Calculated properties

According to dielectric-dependent range-separated hybrid r2SCAN, free-standing Janus MoSSe ML (2H) containing W at one Mo site has a q at E_F = E_VBM + E_g/2 of 0.00 e and a single stable charge state of 0.00 e.
According to B3LYP-D4/C-PCM, the fourth intermediate in the aqueous cleavage of the Si-N bond of Si(NH2)F2-NH2 (a cluster model of silicon nitride) by HF with H3O⁺ (3 further explicit waters, etchant at 1 mol/L, its parts already together, associative path; at this point: adduct) has a Si–N(leaving group) distance of 1.920 angstrom, a Si–O distance to the incoming group of 1.826 angstrom and an angle between the newly formed bond and the leaving-group bond of 90 °.
According to hybrid DFT (HSE06), an O vacancy near the SiO2/GaN interface, polar faces of GaN (2.7 Å into the amorphous SiO2 from interface 2, the N face, (000-1), of GaN against SiO2, at a site bonded to 2 Si) (remark: one site in one model; one charge is only metastable; not converged with the cell's size; this method missed its lab check; includes rebonding) has a vertical trap level above E_V of GaN, charge state +1 → +2 of 0.45 eV, a Franck-Condon shift in the final state of the +1 → +2 charge transition of 3.52 eV and a mass-weighted structural difference between the equilibrium geometries in charge states +2 and +1 of 12.2 amu^½ Å.
At the r2SCAN-D4//ωB97X-D3(BJ) level, the gas-phase dissociative electron attachment e⁻ + Ir(NO) → Ir + NO⁻ (remark: not checked against measurements; includes a large, rough spin-orbit shift) shows a thermodynamic threshold (T = 0 K) of 2.89 eV.
At the rev-vdW-DF2 level, H2(ads) on clean Rh(111) (coverage 1.01 per nm², intact) (remark: partly dissociated, with a bond stretched by over 18%; at best metastable, as a reacted form is lower in r2SCAN+rVV10) shows a closest bonding distance of adsorbate H to surface Rh of 1.67 angstrom.
At the HSE06 ΔSCF on r2SCAN+rVV10 geometries level, a surface Ti atom (bonded to 5 O, and to N of the adsorbate; 0.5 Å below the adsorbate-free surface's top heavy atom) beside the adsorbed product of the step Hf(NMe2)4 → Hf(NMe2)3* + NMe2* on bare anatase-phase TiO2 (101) substrate (coverage 0.86 per nm²) (remark: its lab check passed, but had no case like this; its calibration, in a metal, may not carry over; the product may have lower forms; less sure, as electrons probably drifted into a level that the hole pulls down; less sure for a transition metal in a compound) shows a Ti 2p3/2 binding energy (referenced to the vacuum level of the adsorbate-free surface, calibrated to one measured line) of 462.87 eV.
At the DFT (PBEsol) level, chlorine at the coincidence-lattice interface of copper (111) with the nitrogen-terminated (111) face of TiN (one solute atom per 0.66 nm², matched at 4:3 surface cells, rotated by 30°, TiN strained by -2.4% and -2.4%) (remark: the same calculation in r2SCAN missed its lab check; an idealized interface, with no sites tried inside the TiN) shows a Rice-Wang change in cleavage work per impurity atom (negative when embrittling), impurity left on the Cu side of the cleaved interface of -3.28 eV.
According to one-shot HSE06 on r2SCAN+rVV10 orbitals and geometries, a slab model of the orthorhombic Pca21 ZrO2 (001) surface (free-standing, 6 cation layers) (polar axis c, 1×2 cell, with 2 × (OH⁻ added on the positive face and H⁺ added on the negative face), doped with 1 Al for Zr and 1 interstitial H per 53 Å² cell, dopants in the outermost cation layer at the polarization's negative face) (remark: the same calculation in r2SCAN+rVV10 missed its lab check) has an energy change on moving Al from the slab center to the given site (negative if downhill) of -1.435 eV per Al.
According to hybrid DFT (HSE06), N on O's site next to interstitial H in beta-Ga2O3 in C2/m (in its lowest form at each charge) (remark: the pair may not be bound; a charge isn't stable at this strain; not checked against measurements) has a (+2/0) charge transition level above the VBM at -2% biaxial strain in the (001) plane of 0.965 eV.
At the RPBE at r2SCAN's lattice level, the V_P-N_P associate in ZB indium monophosphide (charge +3, Cs symmetry, local vibrational mode: the highest of 3, mainly a stretch of In-N) shows an ω_harm (64-site cell, 1 k-point) of 493 cm⁻¹.
According to r2SCAN on HSE06 geometries, the point defect Ni_In in cubic diindium trioxide (charge 0, spin 1/2, on the In site with 6 O at a mean 2.18 Å, about Ci symmetry, nucleus: In with 6 O at 2.11 to 2.25 Å, 3.79 Å from the atom with the most spin, mean of 2 alike) has a NQCC of ¹¹⁵In of -132 MHz and an atomic spin population (Voronoi partitioning) of 0.001 electrons.
At the r2SCAN+rVV10 level, the reaction CHO2* + H2O → HCOOH + OH* at a full inhibitor layer of HCOOH (bound by HCOOH → CHO2* + ½ H2; 7.6 per nm²) on clean Ru(0001) surface (1.57 nm² cell) shows a d_TS(H–O) of the bond formed in the reaction of 1.02 angstrom, a d_TS(O–H) of the bond cleaved in the reaction of 1.85 angstrom, a shorter of the two scissile oxygen–ruthenium bond distances at the transition state of 2.14 angstrom, an oxygen–ruthenium distance in the transition state for the longer of the two such bonds broken in the reaction of 2.23 angstrom, a lower limit on the imaginary-mode wavenumber at the TS of 416 cm⁻¹ and a zero-point energy difference between the transition state and the separated reactants of 0.06 eV.
At the ωB97X-D3(BJ) level, gaseous TaCl5(NHMe2) (name: pentachloro(dimethylamine)tantalum) shows a minimum center–ligand bond length r(Ta–Cl) of 2.270 angstrom, a maximum Ta–Cl distance (central atom to ligand) of 2.340 angstrom, an interatomic distance d(Ta-N) of 2.361 angstrom, a smallest ∠(Cl–Ta–Cl) of 89 °, a largest angle subtended at Ta by two Cl atoms of 167 ° and a smallest angle subtended at tantalum by its chlorine and nitrogen neighbours of 80 °.
According to harmonic transition-state theory on optB88-vdW//rev-vdW-DF2, the surface reaction (CH3)3CNH2* → CH3C(CH3)CH3* + NH2* on the N termination of ε-phase TaN(10-11) (remark: the same calculation in rev-vdW-DF2 missed its lab check on barriers; further bonds break past the saddle) has a 200 °C forward rate constant, log10(k/s⁻¹) of 3.4, a 300 °C forward rate constant, log10(k/s⁻¹) of 5.2, a 400 °C forward rate constant, log10(k/s⁻¹) of 6.5, a log10(k_rev/s⁻¹) at 300 °C, per site at unit coverages of -4.2 and a log10 of the probability of reaction per surface impingement from the gas at 300 °C of 0.0.
At the HSE06 (partly with r2SCAN force constants) + T-matrix and Boltzmann transport level, Fe on Si's site in 4H-SiC in P63mc (4H polytype, hexagonal (h) Si site, charge +1, 1 unpaired electron, no free-carrier scattering, 1e20 defects/cm³, averaged over directions) (remark: the same calculation in r2SCAN missed its lab check on dopants that give free carriers; the defect's scattering is probably a little low; leaves out scattering by the defect's spin or reorientation; from a small supercell, whose images affect the defect strongly) shows a lattice thermal conductivity κ_L at 300 K including only the force-constant perturbation of the defect of 308 W m⁻¹ K⁻¹.
At the scalar-relativistic PBE0 level, an isolated system of one neutral chromium atom and one neutral osmium atom (lowest electronic state found, relative to the separate atoms) (remark: not checked against measurements; lacks spin-orbit coupling, which matters here) shows a potential energy of interaction with the atoms 1.6 Å apart of 2.155 eV, a potential energy of interaction with the atoms 1.8 Å apart of -0.425 eV and a potential energy of interaction with the atoms 2 Å apart of -1.300 eV.
At the DFT (PBEsol) level, anatase TiO2 with 1 Zr for Ti in 8 formula units ((001) film at 0% biaxial strain, space group P-42m) (remark: not checked against measurements) shows a strain-induced energy change ΔE from the zero-stress state of 0.0 meV per formula unit and a mean in-plane stress (positive for tension) of 0.0 GPa.
According to scalar-relativistic r2SCAN, an isolated system of one neutral xenon atom and one neutral bismuth atom (lowest electronic state found, spin-unrestricted) has a net number of unpaired spins at a separation of 1.1 Å of 1, a net number of unpaired spins at a separation of 1.2 Å of 1, a net number of unpaired spins at a separation of 1.3 Å of 1, a net number of unpaired spins at a separation of 1.4 Å of 1, a net number of unpaired spins at a separation of 1.5 Å of 1 and a net number of unpaired spins at a separation of 1.6 Å of 1.
At the r2SCAN+rVV10 level, the reaction Si-O + NH3 → Si-NH2 + H-O of one molecule with one Si-O bond in a-Si4O5N2 (at one 1.61 Å bond picked as typical, with the attacked Si bonded to 3 O and 1 N, and the leaving O to 2 Si at an angle of 149° to the bond, with the molecule beside it, before it reacts) (remark: a learned potential made the glass) shows a r(Si_attacked–O_leaving) of 1.61 angstrom, a Si–N_mol distance at the attacked Si of 3.26 angstrom, a r(N_mol···H_transferred) of 1.02 angstrom and a distance d(O–H) between the leaving and transferred atoms of 3.13 angstrom.
According to DFT (LDA), wurtzite AlN with La on 8.33% of the cation sites, with the dopants filling adjacent basal planes in turn (stress-free, Al44La4N48 cell, uniform polarization reversal through the layered hexagonal structure) (remark: not checked against measurements) has a polarisation switching barrier of 262.6 meV per formula unit, an energy of the switched state relative to the initial state, with the dopant sites unchanged of 0.0 meV per formula unit and a P_s = ΔP/2 along the c axis of 128.2 μC/cm2.
According to scalar-relativistic PBE0, an isolated system of one neutral lithium atom and one neutral platinum atom (lowest electronic state found, head-on collision, by centre-of-mass energy) (remark: not checked against measurements) has a minimum approach distance at an energy of 300 eV of 0.539 angstrom, a minimum approach distance at an energy of 1000 eV of 0.3553 angstrom and a minimum approach distance at an energy of 3000 eV of 0.2226 angstrom.
According to DFT (PBEsol), the NbOI2-type NbOCl2 monolayer (in a form with the cell's two metals shifted opposite ways, on its own relaxed lattice) (remark: not checked against measurements) has a ΔE relative to the polar phase of 4.97 meV per 8-atom cell.
According to harmonic transition-state theory on rev-vdW-DF2, the reaction AlH3I* + Cu* → AlH2I* + CuH* on Cu(111) (remark: this method missed its lab check on barriers; a bond is so stretched that an adsorbate may be little more than its pieces) has a log10 of the forward rate constant in site⁻¹ s⁻¹ at 200 °C and unit coverages of 11.4, a log10 of the forward rate constant in site⁻¹ s⁻¹ at 300 °C and unit coverages of 11.7 and a log10 of the forward rate constant in site⁻¹ s⁻¹ at 400 °C and unit coverages of 12.0.
At the ωB97M-V//ωB97X-D3(BJ) level, the gas-phase reaction MoOF4 + Si(OCH3)(OSiH3)3 → MoO(CH3O)F3 + SiF(OSiH3)3 (second reactant: a molecular model of a methoxy group; surface modeled: silica) shows an Eckart tunnelling correction κ for the highest-energy TS at 100 °C of 1, an Eckart tunnelling correction κ for the highest-energy TS at 200 °C of 1, an Eckart tunnelling correction κ for the highest-energy TS at 300 °C of 1 and an Eckart tunnelling correction κ for the highest-energy TS at 400 °C of 1.
At the HSE06 on r2SCAN geometries level, an In atom (bonded to 5 O at 2.03 to 2.24 Å) in a-In-Ga-O (cation ratio In:Ga = 3:1) (defect-free, quenched sample 2) (remark: such values missed their lab check, which had only other elements; a learned potential made the glass) shows an indium-115 quadrupolar coupling C_Q of 478 MHz.
At the transition-state theory on r2SCAN+rVV10 level, a single Rh adatom at a close-packed step on the W(110) surface (remark: this method missed its lab check on barriers; the slab's magnetism may be an artefact) shows a hopping rate per path for step descent at 25 °C of 9.5e-10 s⁻¹, a hopping rate per path for step descent at 100 °C of 1.8e-05 s⁻¹, a hopping rate per path for step descent at 250 °C of 1.3 s⁻¹ and a hopping rate per path for step descent at 400 °C of 640 s⁻¹.
At the rev-vdW-DF2//r2SCAN+rVV10 level, the reaction GaCH3(g) + NH2* → NH(GaH(CH3))* (insertion in a surface bond) at a surface Al atom on otherwise hydrogen-covered AlN(0001) surface (H on three top atoms in four, a neighbouring Al bears H, 1.00 nm² cell) (remark: not checked against measurements; a higher saddle may lie on the way; an electron probably moves on adsorption; the surface has already gained unpaired spins; the surface rearranged as it relaxed) shows an activation energy from the adsorbed state of 0.85 eV.
According to rev-vdW-DF2, CH3C(C)CH adsorbed on Al-terminated Al3Ti(110) has a q_ads (Bader) of -2.79 e, a ΔΦ upon adsorption (1 adsorbate per 1.4 nm²) of -0.27 eV and a highest adsorbate normal-mode frequency (harmonic approximation) of 3029 cm⁻¹.
According to RPBE ΔSCF on r2SCAN+rVV10 geometries, a C atom (bonded to 3 H and C) of intact adsorbed BuOH on bare, unpassivated (100) TiN (coverage 0.86 per nm²) (remark: its lab check passed, but had no case like this; the hole is probably overscreened in this small cell) has a C 1s binding energy (referenced to the Fermi level, calibrated to one measured line) of 286.14 eV.
According to r2SCAN+rVV10, a free-standing (100) film of 4 cation layers cut from monoclinic (P21/c) Hf0.5Zr0.5O2 (Hf and Zr in alternate planes, bare) (remark: not checked against measurements) has a mean bond length in cation plane 1 from each surface, averaged over both sides of 2.078 angstrom and a mean bond length in cation plane 2 from each surface, averaged over both sides of 2.130 angstrom.
According to optB88-vdW//rev-vdW-DF2, transfer of the CH3C(O)CHC(CH2)O ligand from adsorbed Co(CH3C(O)CHC(CH2)O) to the Co(0001) surface, giving Co* and CH3C(O)CHC(CH2)O* (remark: this method puts whole depositions too far uphill) has a reaction energy with each species adsorbed separately of 0.34 eV.
According to harmonic transition-state theory on rev-vdW-DF2, the elementary step TiCl2* → TiCl* + Cl* on the Al-terminated (110) surface of γ-TiAl (remark: this method missed its lab check on barriers) has a 200 °C forward rate constant, log10(k/s⁻¹) of 3.3, a 300 °C forward rate constant, log10(k/s⁻¹) of 4.9, a 400 °C forward rate constant, log10(k/s⁻¹) of 6.0 and a log10(k_rev/s⁻¹) at 300 °C, per site at unit coverages of 11.4.